Computed values

Calculations on Er on the C site in 3C-carborundum with r²SCAN (remark: this charge state isn't settled) yield a distance from the Er atom to its nearest neighbour, C (charge +1) of 2.43 Å and a displacement of the Er atom from the lattice site (charge +1) of 0.93 Å.